Simulation summary

formula & space group & system & functional & remark & result \\
\hline
Ru$_{36}$Mo$_{54}$N$_{10}$ with an amorphous structure & - & prepared by the melt-quenching technique & LDA on PBEsol geometries & a learned potential made the glass & density of states at the Fermi level 0.82 states/(eV atom) \\
Mo & Im-3m & randomly placed Ru atoms on Mo sites, 12.0 per 100 lattice sites & r²SCAN on PBEsol geometries & - & density of states at the Fermi level 0.77 states/(eV atom) \\
ditantalum nitride & P$\bar{3}$m1, no. 164 & F randomly substituted for N, 3.0 defects per 100 lattice sites, i.e. 9% of the N sublattice & r²SCAN on PBEsol geometries & many defects may have changed form on relaxing & density of states at the Fermi level 0.41 states/(eV atom) \\
tantalum mononitride & Fm$\bar{3}$m, no. 225 & freestanding 0.47-nm-thick (110)-oriented thin film, 3-layer slab & r²SCAN & magnetic here, unlike the bulk, perhaps spuriously; functionals differ widely on its moments; another spin state competes & density of states at the Fermi level 0.393 states/(eV atom) \\
tantalum monocarbide & Fm$\bar{3}$m, no. 225 & freestanding 2.9-nm-thick (100)-oriented thin film, 13-layer slab & RPBE on rescaled r²SCAN geometries & - & density of states at the Fermi level 0.312 states/(eV atom) \\
tungsten carbide & P$\bar{6}$m2, no. 187 & freestanding 0.71-nm-thick (0001)-oriented thin film, 5-atomic-layer slab, W termination on both surfaces, ordered O overlayer adsorbed on the upper one at a coverage of 6.8 atoms/nm² & PBEsol + non-self-consistent spin-orbit coupling on rescaled r²SCAN geometries & - & electronic density of states D(E$_{F}$) per atom of the conducting material 0.314 states/(eV atom) \\
Ti$_{72}$W$_{18}$N$_{10}$ with an amorphous structure & - & prepared by the melt-quenching technique & r²SCAN on PBEsol geometries & a learned potential made the glass & density of states at the Fermi level 0.97 states/(eV atom) \\
nickel monosilicide & Pnma, no. 62 & Nb randomly substituted for Ni, 12.0 defects per 100 lattice sites, i.e. 24% of the Ni sublattice & r²SCAN on PBEsol geometries & the lattice partly rebuilt itself on relaxing; a cell changed shape, which a film might not allow; not fully relaxed & density of states at the Fermi level 0.37 states/(eV atom) \\
scandium trialuminide & Pm$\bar{3}$m, no. 221 & Sb randomly substituted for Al, 12.0 defects per 100 lattice sites, i.e. 16% of the Al sublattice & r²SCAN on PBEsol geometries & - & density of states at the Fermi level 0.40 states/(eV atom) \\
Pt2Si & I4/mmm & free-standing 1.65 nm thick (101) film, 15 atomic layers, both faces Pt-terminated and cut 0.82 Å above the next Si layer & PBEsol + non-self-consistent spin-orbit coupling on rescaled r²SCAN geometries & - & density of states at the Fermi level 0.321 states/(eV atom) \\
ditantalum silicide & I4/mcm, no. 140 & free-standing [100] NW (diameter 0.83 nm), 21 atoms per unit cell, composition Ta$_{14}$Si$_{7}$ & PBEsol on rescaled r²SCAN geometries & functionals differ widely on its moments & density of states at the Fermi level 0.482 states/(eV atom) \\
hafnium disilicide & Cmcm, no. 63 & freestanding 0.47-nm-thick (110)-oriented thin film, 8-layer slab, Si-terminated on both sides, outermost Si–Si interlayer spacing 0.38 Å before relaxation & PBEsol + non-self-consistent spin-orbit coupling on rescaled r²SCAN geometries & - & density of states at the Fermi level 0.535 states/(eV atom) \\
Ru & P63/mmc & randomly placed Br atoms on Ru sites, 3.1 per 100 lattice sites & LDA on PBEsol geometries & - & density of states at the Fermi level 0.82 states/(eV atom) \\
niobium disilicide & P6$_{2}$22, no. 180 & freestanding 1.2-nm-thick (10$\bar{1}$0)-oriented thin film, 17-layer slab, Si-terminated on both sides, outermost Si–Si interlayer spacing 0.66 Å before relaxation & RPBE on rescaled r²SCAN geometries & - & density of states at the Fermi level 0.619 states/(eV atom) \\
RhAl & Pm-3m & randomly placed Ti atoms on Al sites, 11.8 per 100 lattice sites, or 24% of the Al sites & LDA on PBEsol geometries & - & density of states at the Fermi level 0.58 states/(eV atom) \\
nickel disilicide & Fm$\bar{3}$m, no. 225 & Cu randomly substituted for Si, 12.1 defects per 100 lattice sites, i.e. 18% of the Si sublattice & r²SCAN on PBEsol geometries & - & density of states at the Fermi level 0.29 states/(eV atom) \\
Al$_{3}$Ir & P6$_{3}$/mmc, no. 194 & free-standing [2$\bar{1}$$\bar{1}$0] NW (diameter 0.95 nm), 20 atoms per unit cell, composition Al$_{15}$Ir$_{5}$ & PBEsol on rescaled r²SCAN geometries & - & density of states at the Fermi level 0.440 states/(eV atom) \\
platinum silicide & Pnma, no. 62 & freestanding 1.68-nm-thick (100)-oriented thin film, 24 atomic layers, Si termination top and bottom, bulk-truncated d$_{12}$(Si–Pt) = 0.96 Å & r²SCAN & - & density of states at the Fermi level 0.238 states/(eV atom) \\
Ni3Al & Pm-3m & antisite disorder, long-range order parameter 0.00, where 1 is ordered and 0 random, begun with parallel moments & PBEsol & any ferromagnetism of this host is weak, and may not be real & density of states at the Fermi level 0.96 states/(eV atom); total energy per atom referenced to the perfect lattice 0.125 eV per atom \\
TiSi & Pnma & randomly placed Ti atoms on Si sites, 6.2 per 100 lattice sites, or 12% of the Si sites, begun with parallel moments & LDA on PBEsol geometries & relaxed without spin & density of states at the Fermi level 0.64 states/(eV atom) \\
Mo$_{3}$Al & Pm$\bar{3}$n, no. 223 & free-standing [100] NW (diameter 0.56 nm), 8 atoms per unit cell, composition Al$_{2}$Mo$_{6}$ & RPBE on rescaled r²SCAN geometries & - & density of states at the Fermi level 0.759 states/(eV atom) \\
Cu$_{2}$Al$_{3}$ & P$\bar{3}$m1, no. 164 & freestanding 0.41-nm-thick (11$\bar{2}$0)-oriented thin film, 2-layer slab & PBEsol on rescaled r²SCAN geometries & - & density of states at the Fermi level 0.325 states/(eV atom) \\
OsSi & Pm-3m & free-standing 1.18 nm diameter [110] nanowire, 36 atoms per repeat, as Os18Si18 & r²SCAN & magnetic here, unlike the bulk, perhaps spuriously; functionals differ widely on its moments; its moments gain little, and may vanish with more k-points & density of states at the Fermi level 0.538 states/(eV atom) \\
Rh & Fm-3m & randomly placed I atoms on Rh sites, 5.8 per 100 lattice sites & LDA on PBEsol geometries & - & density of states at the Fermi level 1.3 states/(eV atom) \\